Simulation summary

| Crystal | System | Method | Remark | log10 of the ZPE-corrected reverse rate constant in s⁻¹ at 125 °C | log10 of the ZPE-corrected reverse rate constant in s⁻¹ at 400 °C |
|---|---|---|---|---|---|
| Si dangling bond back-bonded to three O atoms near the interface of SiO2 on Si0.5Ge0.5(001) strained to Si | 3.6 Å into the amorphous SiO2 from interface 2, total charge 0, reaction: Si-Cl + H2O → Si-OH + HCl | r2SCAN + transition-state theory with a kT/h prefactor | one path at one site in one model; not checked against measurements | -5.3 | 2.4 |
| O vacancy near the SiO2/Si(001) interface (model 3) | 0.9 Å into the Si from interface 1, total charge 0, reaction: Si-Si + H2O → Si-OH + H-Si | HSE06 + transition-state theory with a kT/h prefactor | one path at one site in one model; the bonds that change differ from those named; not checked against measurements | -5.4 | 2.3 |